DFT results

Within ωB97M-V//r2SCAN+rVV10, the etch reaction LaF3(s) + pyridine(g) → LaF3(py)(g) (py = pyridine) of bulk crystalline LaF$_{3}$ (space group P-3c1) (remark: only r2SCAN+rVV10 has a lab check's verdict) is found to have an overall ΔE per removed atom of 3.63 eV. Within harmonic transition-state theory on RPBE//rev-vdW-DF2, the SiN(a) → N(a) + Si(a) dissociation step on the Al/Sc-terminated Al$_{3}$Sc(111) facet is found to have a log10 of the rate constant of the forward reaction in s⁻¹ at 200 °C of 3.7, a log10 of the rate constant of the forward reaction in s⁻¹ at 300 °C of 5.3, a log10 of the rate constant of the forward reaction in s⁻¹ at 400 °C of 6.4 and a log₁₀(k_−1/s⁻¹), reverse step, per site with θ = 1 for each reacting adsorbate, T = 300 °C of 4.1. Within RPBE//r2SCAN+rVV10, bis(cyclopentadienyl)cobalt adsorbed on bare Co(0001) surface (cell footprint 0.84 nm²) (remark: not checked against measurements; crowded by its periodic images; the adsorbed molecule has a nearly broken bond) is found to have an energy change on adsorption of the intact molecule (negative if bound) of 0.95 eV. Within transition-state theory with Eckart tunneling on PW6B95-D3(BJ)//ωB97X-D3(BJ), the protolytic elimination of HBr from MoO$_{2}$Br$_{2}$ + HCl to form MoO$_{2}$BrCl in the gas phase (remark: the same calculation in ωB97M-V missed its lab check on rates) is found to have a common logarithm of the high-pressure limiting rate coefficient in cm³ molecule⁻¹ s⁻¹ at 100 °C of -21.6, a common logarithm of the high-pressure limiting rate coefficient in cm³ molecule⁻¹ s⁻¹ at 200 °C of -19.8, a common logarithm of the high-pressure limiting rate coefficient in cm³ molecule⁻¹ s⁻¹ at 300 °C of -18.7 and a common logarithm of the high-pressure limiting rate coefficient in cm³ molecule⁻¹ s⁻¹ at 400 °C of -17.8.